DFT results

Compound  Symmetry  Case  lab value  Functional  Work function [eV]
ZrIn  P4/mmm  (100) face, half a plane of In termination above Zr  -  DFT-r2SCAN  4.2
Cu2As  P4/nmm  (100) face, Cu2As termination above Cu2As  -  DFT-r2SCAN  4.9
ErOs2  P63/mmc  (10-10) surface, ending in Er2Os over 2 Os  -  DFT-r2SCAN  3.3
PrNiGe2  Cmcm  (010) face, Ge termination above Pr  -  DFT-r2SCAN  4.5
cubic SrCrO3  -  (110) face, half a plane of O termination above SrCrO  -  DFT-r2SCAN  5.1
LaPd2SbP  P4/nmm  (100) face, LaPd2SbP termination above LaPd2SbP  -  DFT-r2SCAN  4.1
Mg2Ir5AlB2  P4/mbm  (110) face, half a plane of Al termination above MgIr2  -  DFT-r2SCAN  4.3
Fe2MnAl  I4mm  (101) surface, ending in Mn over Fe  -  DFT-r2SCAN  3.7
Fe5B2P  I4/mcm  (101) surface, ending in half a plane of P over Fe  -  DFT-r2SCAN  4.7
ScMnSi2  Pbam  (001) face, 2 Si termination above Sc2Mn3  -  DFT-r2SCAN  4.8
HfZr4Zn5  P4/mmm  (100) face, HfZr4 termination above 5 Zn  -  DFT-r2SCAN  4.0
LaCoGe3  I4mm  (001) face, 2 Ge termination above Co  -  DFT-r2SCAN  4.1
Sc8C2N3  C2/m  (001) face, half a plane of N termination above 3 Sc  -  DFT-r2SCAN  4.3
V3GeC  Cmcm  (010) face, Ge termination above 2 V  -  DFT-r2SCAN  4.6
YZr2N3  I4/mmm  (101) surface, ending in half a plane of Y over N  -  DFT-r2SCAN  2.8
DyCu4Au  F-43m  (100) face, half a plane of Au termination above 2 Cu  -  DFT-r2SCAN  4.5
B2 CoAl  Pm-3m  (100) surface, ending in Al over Co  -  DFT-r2SCAN  3.9
C40 VSi2  P6_222  (0001) face, VSi2 termination above VSi2  VSi2 (P6222): work function = 3.2 eV (298 K)  DFT-r2SCAN  4.0
CaCu5-type SrCu5  P6/mmm  (10-11) face, half a plane of Cu termination above Cu and SrCu2  -  DFT-r2SCAN  3.6
Zr3NbC4  R-3m  (01-12) face, half a plane of Zr termination above 2 C  -  DFT-r2SCAN  2.4
ZrV2  P6_3/mmc  (10-10) face, Zr2V termination above 2 V  -  DFT-r2SCAN  3.7
Zr2WSi2  P4/mbm  (100) surface, ending in Zr over Si  -  DFT-r2SCAN  3.9
Mg2Ir5GaB2  P4/mbm  (210) surface, ending in Mg over IrGa (out of Ir3Ga) and Mg  -  DFT-r2SCAN  4.4
La3NiSi3  Imm2  (101) face, Si termination above La, Si, La and Ni  -  DFT-r2SCAN  3.4
orthorhombic TaNi3  -  (010) face, half a plane of Ni termination above TaNi  -  DFT-r2SCAN  4.5
Co21Ga2B6  Fm-3m  (100) face, B termination above 2 Ga  -  DFT-r2SCAN  4.7
SrZrP2  R-3m  (10-11) face, half a plane of Sr termination above P  -  DFT-r2SCAN  3.0
Sr3Rh8B6  Fmmm  (111) face, half a plane of Rh termination above B and Sr  -  DFT-r2SCAN  3.5
ScCo  Pm-3m  (110) surface, ending in ScCo over ScCo  -  DFT-r2SCAN  4.2
CaAu3Al7  R-3c  (10-11) face, AuAl termination above Ca  -  DFT-r2SCAN  3.9
Y5Ir2In4  Pbam  (110) face, half a plane of In termination above In  -  DFT-r2SCAN  3.8
ScPdSi  Pnma  (100) face, Sc termination above Pd  -  DFT-r2SCAN  2.7